Crystal; Symmetry; System; Theory; Remark; Result
cubic SrTiO3; -; Zr_Sr center, doped with 25% zirconium; PBEsol; doubtful: the cells may differ in a second way, such as a distortion that only some of them made, so their differences needn't come from the stated change; "net spin moment of the cell 1.908 μB; largest spin moment on one atom 0.324 μB"
tetragonal Ca2AgAl7; P4mm, #99; Pb_Ag center, 1-in-4 replacement; PBEsol+D3(BJ); doubtful: it includes the strain energy of another functional's geometry; substitution energy 1.1 eV
trigonal BaFeTeO6; P312, #149; -; r2SCAN; doubtful: the run may have ended in a false, metastable or unconverged electronic or spin state; largest spin moment on one atom 3.384 μB
orthorhombic perovskite ZnGeO3; -; Cu_Ge center, 1-in-8 replacement; HSE06; -; "calculated widest gap near the Fermi level 2.035 eV; calculated gap between filled and empty levels 1.200 eV; net spin moment of the cell 1 μB; largest spin moment on one atom 0.573 μB"
Ag4Cu; -; (001) film, about 9 Å thick ({111} on the underlying cubic axes), with Li for the outermost Ag; PBEsol; -; "mean distance to the nearest neighbour 2.567 Å; height between the outermost atoms 6.683 Å; distance from a replaced site to the nearest atom of the rest of the film 2.522 Å"
rhombohedral Ta4Cr3C7; R3, #146; Hf_Ta center (site 1 of 2), 1-in-8 replacement; r2SCAN; -; "lattice constant a 8.208 Å; lattice constant c 7.583 Å; mean distance from the doped site to its 6 nearest neighbours 2.239 Å; change in volume per atom 0.903 %"
orthorhombic CrCo2; Cmcm, #63; (001) surface plane, 5.9 Å thick film; r2SCAN; doubtful; magnetic moment 1.5 μB/atom
trigonal Mo2CrRuN4; P3m1, #156; (11-20) surface plane, 4.2 Å thick film; HSE06; -; work function 4.3 eV
TiB; Pnma; Ga substituting for B, 12.5% Ga; PBEsol; -; density of states within about 0.4 eV of the Fermi level 0.526 states/eV per atom
VRh; Cmmm; (100) surface, 8.6 Å film; r2SCAN; -; surface energy 3.1 J/m2
orthorhombic Mg4La2PtAg; Amm2, #38; V_La^× center (next to 3 Ag and 10 Mg), vs. pure elements, 32 atoms/cell; MS2; doubtful: it includes the strain energy of another functional's geometry; formation energy 2.2 eV
monoclinic Y2Cu3Al2; C2/m, #12; -; HSE06; -; formation energy -0.4 eV/atom
cubic KSbF6; Fm-3m, #225; (001) surface plane, 9.0 Å thick film; PBEsol; -; ionization potential 9.7 eV
monoclinic TaMo3Se8; Pm, #6; Bi_Mo center (site 3 of 3), 1-in-6 replacement; rVV10; -; density of states within about 0.4 eV of the Fermi level 0.423 states/eV per atom
trigonal IrCo; P-3m1, #164; (10-11) surface plane, 4.4 Å thick film; PBEsol; -; work function 4.8 eV
orthorhombic Nb2MoReS8; Imm2, #44; Cl_S center (site 3 of 4), 1-in-16 replacement; optB88-vdW; doubtful: the average over energy may be far from the value at the Fermi level itself, and can even change the other way; density of states within about 0.4 eV of the Fermi level 0.455 states/eV per atom
Rb5CuO2Te; P4/mmm; -; PBEsol; -; "onset of strong absorption (10 per μm) 2.697 eV; reflectance at 589 nm 14.78 %; refractive index at 589 nm 2.249; extinction coefficient at 589 nm 0.023; refractive index at 193 nm 0.968; extinction coefficient at 193 nm 1.046"
trigonal LaRuSbO6; P312, #149; (11-20) surface plane, 7.9 Å thick film; N12; -; electron affinity 5.1 eV
rhombohedral VSnO2; R-3m, #166; (11-20) surface plane, 7.6 Å thick film; HSE06; doubtful; spin polarisation near the Fermi level 58.13 %
tetragonal FeRhNi2; P4/mmm, #123; V_Rh^× center, supercell of 32 atoms; r2SCAN; -; "density of states within about 0.4 eV of the Fermi level 0.672 states/eV per atom; spin polarisation near the Fermi level -41.04 %; net spin moment of the cell 42.67 μB; largest spin moment on one atom 3.299 μB"
hexagonal Ca3IrAl3Si2; P-62m, #189; (10-10) surface plane, 17.8 Å thick film; HISS+SOC; -; density of states within about 0.2 eV of the Fermi level 0.433 states/eV per atom
Heusler FeCo2Ge; Fm-3m, #225; -; PBEsol+DMFT; -; "largest lasting moment of a d shell in the paramagnet 2.540 μB; largest instantaneous moment of a d shell 2.735 μB"
CuIn2PSe2; I-4m2; -; HSE06; -; "calculated widest gap near the Fermi level 0.811 eV; calculated gap between filled and empty levels 0.811 eV"
orthorhombic Zn3HgS3Te; Amm2, #38; -; PBEsol; doubtful: the gap is so narrow that the bands may be inverted; hole mass (harmonic mean over directions) 0.183 m_e